A (010) slab of LaPdCuSn2 (P2_1/m) (13.4 Å film) was studied in MGGAC, where its D(E) averaged from about 0.2 eV below to about 0.2 eV above E_F equals 0.528 states/eV per atom.

Within r²SCAN, a (001) film of RhPt2 (about 12 Å thick, with Ni for the outermost Pt) is found to have a D(E) averaged from about 0.2 eV below to about 0.2 eV above E_F of 1.263 states/eV per atom, a spin polarization near the Fermi level of -34.03 % and a largest on-site spin moment of 1.342 Bohr magnetons.

Within GGA-PBEsol, a (001) slab of Ca2ScO3 (Immm) (14.8 Å film) is found to have a D(E) averaged from about 0.2 eV below to about 0.2 eV above E_F of 0.293 states/eV per atom.

Within r²SCAN, the (100) surface of Hf2WGa2 (P4/mbm) (6.9 Å film) is found to have a D(E) averaged from about 0.2 eV below to about 0.2 eV above E_F of 0.670 states/eV per atom.

Within r²SCAN+SOC, BaCaZn (C2/m) is found to have a D(E) averaged from about 0.2 eV below to about 0.2 eV above E_F of 1.128 states/eV per atom.

Within r²SCAN, a (11-20) slab of AlB2-type UB2 (10.7 Å film) is found to have a D(E) averaged from about 0.2 eV below to about 0.2 eV above E_F of 1.208 states/eV per atom.

A (010) slab of NbFeP (Pnma) (5.3 Å film) was studied in r²SCAN, where its D(E) averaged from about 0.2 eV below to about 0.2 eV above E_F equals 0.774 states/eV per atom, its spin polarization near the Fermi level equals 0.39 % and its largest on-site spin moment equals 2.035 Bohr magnetons.

A (10-10) slab of AuBi2Sb (R-3m) (3.7 Å film) was studied in HISS (remark: doubtful), where its D(E) averaged from about 0.2 eV below to about 0.2 eV above E_F equals 0.359 states/eV per atom.

The (11-20) surface of TiPdGe (P63mc) (4.2 Å film) was studied in GGA-PBEsol, where its D(E) averaged from about 0.2 eV below to about 0.2 eV above E_F equals 0.900 states/eV per atom.

A (110) slab of Ti5Pt4Pd (P4/mmm) (7.9 Å film) was studied in r²SCAN, where its D(E) averaged from about 0.2 eV below to about 0.2 eV above E_F equals 1.127 states/eV per atom.

A (100) slab of ScNbSi (P4/nmm) (9.6 Å film) was studied in GGA-PBEsol, where its D(E) averaged from about 0.2 eV below to about 0.2 eV above E_F equals 1.119 states/eV per atom.

Within r²SCAN+D4, the (100) surface of SrMgAg (Pnma) (7.7 Å film) (remark: doubtful) is found to have a D(E) averaged from about 0.2 eV below to about 0.2 eV above E_F of 0.604 states/eV per atom.

Within HISS, a (100) slab of CaZn2Al2 (I4/mmm) (4.1 Å film) is found to have a D(E) averaged from about 0.2 eV below to about 0.2 eV above E_F of 0.483 states/eV per atom.

The (100) surface of SrPd2Si2 (I4/mmm) (8.5 Å film) was studied in r²SCAN, where its D(E) averaged from about 0.2 eV below to about 0.2 eV above E_F equals 0.594 states/eV per atom.

Within OFR2, SrCoNiP2 (I-4m2) is found to have a D(E) averaged from about 0.2 eV below to about 0.2 eV above E_F of 0.764 states/eV per atom, a spin polarization near the Fermi level of -19.53 % and a largest on-site spin moment of 0.670 Bohr magnetons.

The (110) surface of IrGaGe2 (Cmcm) (3.6 Å film) was studied in GGA-PBEsol (remark: doubtful), where its D(E) averaged from about 0.2 eV below to about 0.2 eV above E_F equals 0.367 states/eV per atom.